Simulation summary

α-Ga2O3 (R-3c) with Sn on 1.56% of the Ga sites (6.5×10²⁰ cm⁻³), periodic array of neutral dopants, at the undoped r2SCAN lattice, no spin-orbit coupling by TASK on r2SCAN geometries (remark: not checked against measurements) => shift of the valence band edge on doping (aligned at the host's cores) -0.026 eV, spectral weight kept by the valence band edge 98 %, share of the valence band edge on Sn 0.1 %, shift of the conduction band edge on doping (aligned at the host's cores) -0.092 eV, spectral weight kept by the conduction band edge 98 %, share of the conduction band edge on Sn 2.7 %
alpha-GaN, boron–lithium complex (BGa–LiGa), net spin moment: 1 μB for charge +1, 0 μB for charge 0, metastable defect configuration for charge +1 by hybrid DFT (HSE06) (remark: the same atoms are lower as another defect; such energies were too low in their lab check) => vertical emission energy if radiative (electron capture at charge +1) 2.15 eV, vertical photoionization energy (hole release from charge +1) 1.06 eV
Nb-substituted ZnO (P63mc, Zn-site dopant fraction 1.39%, dopant density 5.9×10²⁰ cm⁻³), periodic array of neutral dopants, at the undoped r2SCAN lattice, site symmetry m by DFT (r2SCAN) (remark: the same calculation in HSE06 missed its lab check; another form is close in energy, and other methods may prefer it) => change from spin-orbit coupling in the optical effective mass (undoped host with as many electrons in rigid bands) 0.0 %
a-InGaO (In:Ga = 1:5), Ga atom (bonded to 4 O; to 5 O without the defect; 2.22 Å from the defect) at an O vacancy (charge +2; the missing O was bonded to 3 Ga; nearest metals Ga at 2.2 Å, Ga at 2.6 Å, Ga at 2.9 Å, Ga at 3.1 Å and Ga at 3.1 Å) by DFT (r2SCAN) (remark: not checked against measurements; a learned potential made the glass; without the cell's charged background, about 0.2 eV higher per unit of positive charge; with the core hole its sign may differ) => initial-state Ga 1s binding-energy shift (relative to its element's mean in the defect-free film) 0.84 eV, initial-state Ga 1s binding-energy shift (relative to the same atom without the defect) 0.42 eV
hydroxylated monoclinic ZrO2(-111), with 4.5 bridging OH per nm², C atom (in C4H13N2Si; bonded to 3 H and N; one of 4 alike) of the adsorbed product of the step O-H* + SiH(NMe2)3 → O-SiH(NMe2)2* + HNMe2, coverage 0.75 per nm² by r2SCAN on r2SCAN+rVV10 geometries (remark: the product may have lower forms) => Bader charge of C (ground state) 0.37 e, Bader charge of C (with the core hole, counting its charge) -0.74 e, adsorbate's gain of Bader electrons with the core hole (which overstates the charge transfer) 0.09, range of the initial-state C 1s shifts over the like atoms (highest less lowest) 0.26 eV
the gas-phase ligand exchange VCl4 + SiH2I2 → VCl3I + SiH2ClI by ωB97M-V//ωB97X-D3(BJ) (remark: not checked against measurements) => reaction enthalpy at 298 K -9.5 kJ/mol, Gibbs energy of reaction at 100 °C and 1 bar -15.5 kJ/mol, Gibbs energy of reaction at 200 °C and 1 bar -17.0 kJ/mol, Gibbs energy of reaction at 300 °C and 1 bar -18.4 kJ/mol, Gibbs energy of reaction at 400 °C and 1 bar -19.8 kJ/mol
thermal ALD of tungsten films on W(110) from WBr5, with SiH4 as the second reactant, doses: 10 Pa for 2 s then 100 Pa for 10 s, with 5 s purges by a mean-field microkinetic model on optB88-vdW//rev-vdW-DF2 (worse than guessing on published processes) (remark: this model missed its lab check; self-limited growth; the outcome rests on a by-product's vapour pressure, which is very unsure) => net W growth per cycle (200 °C) 11 atoms/nm²
ZrN [Fm-3m], interstitial P, P takes a site of N and pushes that atom out, under 1 bar each of PH3 and H2, if no compound forms by r2SCAN+rVV10 on rescaled r2SCAN geometries (remark: not checked against measurements) => log10 of the solubility in P atoms per host atom (100 °C) -73.8, log10 of the solubility in P atoms per host atom (400 °C) -40.5, log10 of the solubility in P atoms per host atom (800 °C) -24.9
the reaction Si3H8* → SiH3SiH2* + SiH3* on Si-terminated tetragonal MoSi2(112) precovered with 6.5 Br per nm², 1.24 nm² cell by rev-vdW-DF2 (remark: this method missed its lab check on clean surfaces' barriers; the surface itself rearranges; the layer rearranges into a higher form than its reference, and a lower one may exist; the layer has a lower arrangement that the search missed; the barrier may be too high, as the path starts above the reactants' lowest state) => reverse activation barrier from the separately adsorbed products 1.68 eV
diamond cubic Si [Fd-3m], Te on Si's site next to interstitial F, charge 0, spin 1/2, about C3v symmetry, nucleus: Te with 4 Si at 2.61 to 2.90 Å, part of the defect, 2.61 Å from the atom with the most spin by DD-PBE0 on HSE06 geometries (remark: the cell is far too small for this state; sensitive to the k-mesh; the isotropic part lacks core polarization) => isotropic ¹²⁵Te hyperfine coupling a -1554 MHz, axial ¹²⁵Te hyperfine coupling b (A∥ = a + 2b) -34.3 MHz
α-quartz SiO2 [#154], magnesium–vacancy complex (MgSi–VO), net spin moment: 0 μB for charge 0, 1 μB for charge -1, metastable defect configuration for charge 0 by r2SCAN + one-dimensional multiphonon theory with HSE06 coupling (remark: it has rearranged away from the named sites; the carrier changes its orbital on the way; one vibration describes it poorly; from an extrapolated curve; near or past the s-wave limit, so it only shows fast capture; depends on where the coupling is taken; such values missed their lab check badly, and real capture can be far faster) => direct multiphonon capture cross-section at 300 K (electron capture at charge 0) 9.5e-14 cm²
intermediate species formed as GeCl(NH2)3 and NH3 undergo gas-phase protonolysis to Ge(NH2)4 and HCl, on the singlet surface, old H-N bond retained and new Ge-N bond formed, other reacting bonds absent by r2SCAN-D4//ωB97X-D3(BJ) (remark: not checked against measurements) => enthalpy at 298 K relative to the separated reactants 10.8 kJ/mol
WSe2, 6 layers, stacked AbA BcB AbA CaC BcB CaC, sites labeled bottom to top, uppercase for anions and lowercase for cations by DFT (LDA) (remark: not checked against measurements) => valence band maximum relative to the vacuum above -4.986 eV, conduction band minimum relative to the vacuum above -4.091 eV
zinc-blende GaP, interstitial silver (Ag_i) diffusion, path: the lowest for long-range travel, charge +1 by DFT-PBEsol (remark: a rival form or path lies close; not checked against measurements) => lowest principal value of the saddle's elastic dipole less the ground state's orientation average (positive if it expands the crystal) -1.3 eV, middle principal value of the saddle's elastic dipole less the ground state's orientation average (positive if it expands the crystal) 3.2 eV, highest principal value of the saddle's elastic dipole less the ground state's orientation average (positive if it expands the crystal) 3.2 eV
reactant complex of the gas-phase protolysis Al(CH3CH(CH3)O)(CH3)2 + CH3OH → Al(CH3O)(CH3)2 + CH3CH(CH3)OH, 2S+1 = 1 by ωB97M-V//ωB97X-D3(BJ) (remark: not checked against measurements) => enthalpy at 298 K relative to the separated reactants -83.6 kJ/mol
monoclinic As2Te3, potassium replacing arsenic (KAs), at the 4i position with 3 Te nearest neighbours, average bond length 2.67 Å, with elemental reservoirs by rev-vdW-DF2 with HSE06 band edges (remark: a lower state may be missing; not checked against measurements) => formation energy with Fermi level in mid gap -0.81 eV, most stable charge with Fermi level in mid gap -2 e
pristine Ru(0001), band of the rock of CH3 bonded to C (mixed with the twist of CH2 bonded to C and Zn; wag of CH2 bonded to C and Zn; the 4th highest in wavenumber of 4 such; 2 modes per cell) at the reacting site after the step ZnEt2 → ZnEt* + Et*, 1.0 nm² per periodic cell by rev-vdW-DF2 (remark: such values missed their lab check in r2SCAN+rVV10; the product may have lower forms) => harmonic wavenumber (intensity-weighted mean) 910 cm-1
4H-SiC, sulfur–nitrogen complex (S_C–N_i), 4H polytype, charge -1, Cs symmetry, atom: the defect's N, with 4 Si as neighbours by DFT (r2SCAN) => on-site force constant (stiffest axis, with all other atoms held) 39.1 eV/Å², on-site force constant (middle axis, with all other atoms held) 28.6 eV/Å², on-site force constant (softest axis, with all other atoms held) 21.8 eV/Å²
Al3Ta [#139], D022 structure, uniaxial tension along [001] at a constant hydrostatic pressure of 4 GPa, all other stress components relaxed, stress and strain measured from the hydrostatic state by DFT (r2SCAN) (remark: past the first instability in r2SCAN) => volume change (at 17.5% tensile strain) 13.6 %, volume change (at 20% tensile strain) 15.7 %, volume change (at 22.5% tensile strain) 17.7 %, volume change (at 25% tensile strain) 19.8 %, volume change (at 27.5% tensile strain) 22.0 %, volume change (at 30% tensile strain) 24.1 %
Al(CH3)2Cl + H2O2 → Al(CH3)(OOH)Cl + CH4 protolysis transition state in the gas phase, S = 0 pathway by ωB97X-D3(BJ) => magnitude of the imaginary frequency 1196 cm-1, Al-H distance (additional bond between the two reactants) 1.81 Å, Al-H Mayer bond order (additional bond between the two reactants) 0.14, total Hirshfeld charge on the first reactant's atoms -0.02 e
hexagonal La2O3 [P-3m1], Al on La's site next to interstitial O, charge +1, spin 1/2, about C1 symmetry, nucleus: Al with 4 O at 1.80 to 1.84 Å, part of the defect, 2.33 Å from the atom with the most spin by PBEsol on HSE06 geometries (remark: the isotropic part lacks core polarization) => isotropic ²⁷Al hyperfine coupling a -9.37 MHz, axial ²⁷Al hyperfine coupling b (A∥ = a + 2b) 0.49 MHz
gaseous Cu(C2H4), name: (ethylene)copper by binary-encounter-Bethe (BEB) theory on G0W0 levels//ωB97X-D3(BJ) (remark: not checked against measurements) => total electron-impact ionization cross section at 50 eV 10.1 Å², total electron-impact ionization cross section at 70 eV 10.6 Å², total electron-impact ionization cross section at 100 eV 10.5 Å², total electron-impact ionization cross section at 200 eV 8.86 Å², total electron-impact ionization cross section at 500 eV 5.77 Å², total electron-impact ionization cross section at 1000 eV 3.72 Å²
amorphous InGaZnO_x (In/Ga/Zn molar ratio 1/4/1), Ga atom (bonded to 5 O; to 4 O without the defect; 3.27 Å from the defect) at interstitial H (charge -1; as H on metal; nearest metals Ga at 1.6 Å, Ga at 1.6 Å, Ga at 2.5 Å, Ga at 3.1 Å and Ga at 3.3 Å) by LAK on r2SCAN geometries (remark: such values missed their lab check; a learned potential made the glass; usually not the lowest form at this charge; includes a lasting rearrangement of the glass) => quadrupole coupling C_Q of ⁷¹Ga 15.0 MHz
Zn on Ru's site in amorphous Ru50Ta50, mean over sites by DFT (r2SCAN) (remark: this method missed its lab check; a learned potential made the glass; only 2 sites gave a value; sites were chosen for an easy hop of the host's atom) => activation energy of the vacancy hop relative to Ru's own (barrier difference less binding) -0.05 eV
amorphous In-Ga-Zn oxide (In:Ga:Zn = 4:1:1), O atom (bonded to 3 In; 3.77 Å from the defect) at an O vacancy holding one H (charge -1; as H on metal; the missing O was bonded to 3 In; nearest metals In at 1.4 Å, In at 2.2 Å, In at 2.6 Å, In at 3.6 Å and Ga at 3.8 Å) by DFT (r2SCAN) (remark: such values missed their lab check; a learned potential made the glass; metals trap two of the electrons, and in HSE06 such forms are almost never as stable as charge +1; includes a lasting rearrangement of the glass) => quadrupole coupling C_Q of ¹⁷O 5.44 MHz, field-gradient asymmetry η 0.23
Ge(100)-(2×1), with one F on each dimer atom, etch step (*Ge)2(*GeF)GeF + H2O(g) → (*Ge)2(*GeF)Ge(OH) + HF(g) (H2O replacing F), 1.28 nm² cell by HSE06-D3(BJ)//r2SCAN+rVV10 with a ωB97M-V cluster correction (remark: not checked against measurements) => adsorption energy before reaction (negative if bound) -0.67 eV, reaction energy (from the separated reactants to the separated products) 0.15 eV, reaction energy (from the separated reactants to the adsorbed products, before desorption) -0.40 eV, desorption energy of the gaseous product 0.55 eV
single Sb atom adsorbed at a close-packed step of V(110) by transition-state theory on RPBE with PBEsol's prefactor (remark: the same calculation in r2SCAN+rVV10 missed its lab check on barriers; only a scale, as the barrier is under 3 kT) => rate per path of hopping on the terrace (400 °C) 1e+11 s⁻¹
gas-phase dissociation Sb(NHMe)3 → Sb(NHMe)2 + NHMe by ωB97M-V//ωB97X-D3(BJ) (remark: not checked against measurements) => bond dissociation energy at 0 K 2.60 eV
hydroxylated (-111)-oriented monoclinic HfO2 surface with 2.3 × 10¹⁴ terminal and 2.3 × 10¹⁴ bridging OH per cm², band of the skeletal bend at CH bonded to two C and Ru (mixed with the antisymmetric Ru-C stretch of CH bonded to two C and Ru; one mode per cell) at the reacting site after the step O-H* + Ru(EtCp)(dmpd) → O-Ru(EtCp)* + Hdmpd (dmpd = 2,4-dimethylpentadienyl), 1.3 nm² per periodic cell by DFT-PBEsol (remark: not checked against measurements; the product may have lower forms) => infrared intensity (per cell, field normal to the surface) 7.0 km/mol
unsupported (001) nanosheet comprising 6 cationic layers of antipolar Pbca-HfO2, orientation indexed to a 10.0 × 5.2 × 5.0 Å cell, clean slab, 1 substitutional Si at Hf sites in each 52 Å² lateral cell, dopants in the middle of the slab by r2SCAN+rVV10 (remark: not checked against measurements; the k-mesh can miss a band edge) => ionisation energy (face with the higher vacuum level) 7.17 eV, ionisation energy (face with the lower vacuum level) 7.09 eV, electron affinity (face with the higher vacuum level) 3.13 eV, electron affinity (face with the lower vacuum level) 3.05 eV, calculated band gap (counting any surface states) 4.0 eV
Br adsorbed on clean Pd(111), coverage 1.3 nm⁻², reaction 1/2 Br2(g) → Br(surface), 0.79 nm² slab cell by rev-vdW-DF2//r2SCAN+rVV10 (remark: r2SCAN+rVV10 missed its lab check; its electronic state is in doubt; r2SCAN+rVV10's magnetism here may be an artefact) => mean reaction energy (from zero up to this coverage) -1.88 eV
a-InZnO (In:Zn = 5:1), O atom (of a hydroxyl; neighbours In at 2.26 Å (which has 6 O), In at 2.30 Å (5 O), In at 2.33 Å (6 O); H at 1.007 Å; 1.01 Å from the defect) at interstitial H (charge +1; as a hydroxyl; nearest metals In at 2.6 Å, In at 2.7 Å, In at 2.8 Å, In at 2.9 Å and In at 3.0 Å) by r2SCAN ΔSCF (remark: a learned potential made the glass; without the cell's charged background, about 0.2 eV higher per unit of positive charge) => core-level O 1s binding-energy shift (relative to its element's mean in the defect-free film) 1.24 eV